Simulation summary

Cr(CO)₆ on H-precovered Ru(0001) at one monolayer, H in fcc hollows, molecular adsorbate, areal density 0.99 nm⁻² by r2SCAN+rVV10 -> shortest nonbonded distance from adsorbate O to surface Ru 3.54 Å